At the PBE level, CaMgO3Zn (P3m1) shows an effective mass of electrons of 0.31 m0. At the PBEsol level, BNbSi2 (R3m) (biaxially strained by +3% in the (0001) plane) shows a D(E) averaged from about 0.2 eV below to about 0.2 eV above E_F of 0.534 states/eV per atom, an average v_F of 4.505 10⁵ m/s, an energy difference ΔE with respect to the unstrained lattice of 19.35 meV/atom and a mean biaxial stress (tension positive) of 7.106 GPa. According to PBE+D3, cubic CdCl3Cs (Pm-3m) (+3% biaxial strain parallel to (001), zero out-of-plane strain) has an energy difference ΔE with respect to the unstrained lattice of 12.74 meV/atom and a mean biaxial stress (tension positive) of 2.100 GPa. According to HSE06@PBE, SnSiO4 (C2) (at 4 GPa) has a computed direct band gap of 4.684 eV.